Simulation summary

Task: estimate the HISS result for cobalt at the aluminum position in α-aluminum(III) oxide in R-3c (spin state with total moment 2 μB for defect charge 0 and 3 μB for defect charge -1, metastable form of the defect at charge 0) (remark: a lower electronic state was found; such barriers missed their lab check, and real ones can be far lower).
Answer: Marcus barrier for valence-band hole capture by the -1 charge state 0.33 eV

Q: What does r²SCAN+rVV10 give for a C atom (bonded to H and 2 C; one of 5 alike) of intact adsorbed aniline on bare anatase TiO2(101) (coverage 0.86 per nm²)?
A: The C-H bond distance is 1.08 angstrom, the C–C bond length is 1.39 angstrom and the height h above the top non-H atom of the adsorbate-free slab is 2.6 angstrom.

Task: estimate the r²SCAN+rVV10 result for the reaction SiH3* → SiH2* + H* (decomposition of an adsorbed fragment; the group's H moves to a surface Ge atom that is three or more bonds from its site, and its Si atom bonds to a surface Ge atom that is two bonds from its site) at the two atoms of one dimer (Ge-SiH3 and Ge-H) on otherwise clean Ge(001)-2×1, strained by −3.0% in its plane (2.41 nm² cell) (remark: not checked against measurements).
Answer: ΔE to the best-site product found -0.33 eV

Q: What does HSE06 on r²SCAN geometries give for Al on Cd's site at the Te core of the Frank partial of interstitial type in cubic cadmium(II) telluride in F-43m (1/3⟨111⟩ partial dislocation, line along ⟨110⟩, fault in the (111) plane, core configuration of lowest energy found, periodic images of the defect 18.5 Å apart along the line) (remark: the same calculation in r2SCAN missed its lab check in Si; includes the potential of a charged line, which depends on the cell)?
A: The binding energy to the dislocation (positive = attractive) at a Fermi level 0.33 eV above the VBM is 0.41 eV and the binding energy to the dislocation (positive = attractive) at a Fermi level 1.44 eV above the VBM is 1.17 eV.

Q: What does LAK on r²SCAN geometries give for an O atom (bonded to 2 In and 2 Zn; 2.57 Å from the defect) at an O vacancy holding one H (charge -1; as H on metal; the missing O was bonded to 2 In and 1 Zn; nearest metals In at 1.5 Å, In at 1.8 Å, Zn at 2.1 Å, Ga at 3.3 Å and Zn at 3.5 Å) in low-density a-InGaZnO4 (ρ = 5.24 g/cm³) (remark: such values missed their lab check; a learned potential made the glass; it may ionize in a larger cell; metals trap two of the electrons, and in HSE06 such forms are almost never as stable as charge +1)?
A: The oxygen-17 quadrupolar coupling C_Q is -2.09 MHz.

Q: What does r2SCAN meta-GGA give for an O atom (bonded to 1 In, 1 Ga and 1 Zn; 2.82 Å from the defect) at an O vacancy (charge 0; the missing O was bonded to 1 In, 1 Ga and 1 Zn; nearest metals In at 1.3 Å, Ga at 1.7 Å, Zn at 3.2 Å, In at 3.4 Å and Zn at 3.5 Å) in amorphous indium gallium zinc oxide with an atomic ratio of In:Ga:Zn = 1:2:1 (remark: not checked against measurements; a learned potential made the glass; includes a lasting rearrangement of the glass; with the core hole its sign may differ)?
A: The O 1s binding energy shift without final-state effects, relative to the O average in the defect-free film is 0.34 eV and the O 1s binding energy shift in the initial-state approximation, relative to the same atom without the defect is 0.32 eV.

Q: What does HSE06 hybrid DFT give for the vacancy-tellurium pair (V_Al–Te_As) in zinc-blende aluminium arsenide (most stable configuration of each charge state) (remark: the spin is unsure; not checked against measurements)?
A: The Fermi level above E_V at which the stable charge state changes between 0 and -1, for a hydrostatic volume change of -1.5% is 0.720 eV, the Fermi level above E_V at which the stable charge state changes between 0 and -1, for a hydrostatic volume change of +1.5% is 0.763 eV, the thermodynamic transition level 0/-1 above the valence band edge for +2% biaxial strain on (001), in the most stable defect orientation is 0.672 eV, the thermodynamic transition level (0/-1) relative to the valence band maximum, uniaxial stress along [110] giving -1% strain, energetically preferred orientation is 0.670 eV and the thermodynamic transition level (0/-1) relative to the valence band maximum, uniaxial stress along [110] giving +1% strain, energetically preferred orientation is 0.720 eV.

Task: estimate the rev-vdW-DF2 result for the band of the bend of OH bonded to Si (mixed with the Si-O stretch of OH bonded to Si; motion of the slab's own bonds; 2 modes per cell) at the reacting site after the step O-H* + SiMe3(NMe2) → O-SiMe3* + HNMe2 on Si0.5Ge0.5(100), with OH on each dimer's Si and H on its Ge, on alternate sides of the row (in-plane cell area of 1.2 nm²) (remark: one random arrangement of the alloy; the product may have lower forms).
Answer: harmonic vibrational frequency (intensity-weighted average) 867 cm-1